Calculations on cubic perovskite strontium cobaltite [Pm-3m, #221] (-2% (111) biaxial strain) with SevenNet-l3i5 (machine-learned potential) yield an energy relative to the unstrained structure of 5.965 meV atom⁻¹ and a mean biaxial stress (tension positive) of -4.203 GPa.
With PBE+U, we obtain for Cs2Ni2O3F2 [C2/m, #12] an average volume per atom of 20 Å³/atom.
With GGA-PBEsol, we obtain for SnSi6C7 [R3m, #160] (-3% uniaxial strain parallel to [1-100]) an energy relative to the unstrained structure of 13.11 meV atom⁻¹ and an applied uniaxial stress (σ > 0 for tension) of -12.56 GPa.
Calculations on Hf2MoWSi8 [C222, #21] with TPSS (remark: doubtful: it includes the strain energy of another functional's geometry) yield a formation energy from the elements of -0.5 eV/atom.
Calculations on beta-zinc pyrovanadate (pressure: 1.5 GPa) with GGA-PBE (remark: doubtful) yield an average electron effective mass of 1.35 m0.
With MACE-MPA-0 (machine-learned potential), we obtain for zinc-blende cadmium oxide a bulk modulus B of 89 GPa. As measured, CdO (halite, Fm-3m) has a bulk modulus of 148 GPa (static compression).
Calculations on a 2D sheet of InSbTe2Se with HSE06 (remark: doubtful) yield an electron affinity (EA) of 5.0 eV.
With GGA-PBE, we obtain for Ni2GeSi [P2_1/m, #11] a near-Fermi-level density of states (DOS, window half-width ≈ 0.2 eV) of 0.299 states/eV per atom.
With GGA-PBE, we obtain for LaBiAl2O6 [I-42m, #121] (+0.75% (001) biaxial strain) an energy relative to the unstrained structure of 0.973 meV atom⁻¹ and a mean biaxial stress (tension positive) of 2.113 GPa.
Calculations on a 2D sheet of Zr2S3Se with r²SCAN yield an electron affinity (EA) of 5.3 eV.
With GFN1-xTB (tight binding), we obtain for CuPt-ordered GaAlAs2 [R3m] (+3% uniaxial strain along [0001], other dimensions held) an energy relative to the unstrained structure of 6.768 meV atom⁻¹ and an applied uniaxial stress (σ > 0 for tension) of 3.050 GPa.
Calculations on CuGaF4 [Cmmm] with r²SCAN+D4 yield a calculated band gap Eg of 0.0 eV.
With GGA-PBEsol, we obtain for SrPbSe2 [R-3m] a hole effective mass (harmonic mean over directions) of 0.317 m0, a Hill-averaged shear modulus GH of 27.67 GPa, a Young's modulus (Voigt–Reuss–Hill average) of 69.93 GPa, an elastic stiffness coefficient c11 of 82.85 GPa and an elastic stiffness coefficient c12 of 25.11 GPa.
Calculations on Zr3Cu4Pb2 [P-62m, #189] with TPSS yield a calculated band gap Eg of 0.0 eV.
With GGA-PBE, we obtain for PdCuSnBi [Pmm2, #25] a formation energy from the elements of -0.2 eV/atom.
Calculations on In (indium) [I-43d, #220] with r²SCAN+D3(BJ) (remark: doubtful: the k-mesh, or the interpolation on it, may be too coarse) yield a near-Fermi-level density of states (DOS, window half-width ≈ 0.2 eV) of 0.478 states/eV per atom.
Calculations on ErPt2Si2 [I4/mmm, #139] with MACE-MPA-0 (machine-learned potential) yield a formation energy from the elements of -1.0 eV/atom.
With MACE-MPA-0 (machine-learned potential), we obtain for TaW2N3 [R32, #155] (+1% (0001) biaxial strain) an average volume per atom of 10 Å³/atom.
With MACE-MPA-0 (machine-learned potential), we obtain for MgCdMn2O4 [Pm, #6] a lowest optical-branch frequency at the BZ center (negative for an imaginary mode) of 66.56 cm^-1.
With SevenNet-0 (machine-learned potential), we obtain for Mg2GeSiO6 [R3, #146] (remark: without LO-TO splitting) a top zone-centre optical mode of 725 cm^-1.
With vdW-DF, we obtain for Sn2S3Se [Imm2, #44] (-2.4% uniaxial strain parallel to [100]) (remark: doubtful) a hole effective mass (harmonic mean over directions) of 0.502 m0.
With GGA-PBE, we obtain for HfTaSi2 [Pmmn, #59] a formation energy from the elements of -0.4 eV/atom.
With PET-OMat-S (machine-learned potential), we obtain for Au4In7Bi [Amm2, #38] (+2.4% equibiaxial strain in (100), other strain components zero) an energy relative to the unstrained structure of 8.858 meV atom⁻¹ and a mean biaxial stress (tension positive) of 2.172 GPa.
With GGA-PBE, we obtain for a 2D sheet of In3Ga5Se8 (strained -1% along both in-plane axes) an electron affinity (EA) of 4.1 eV.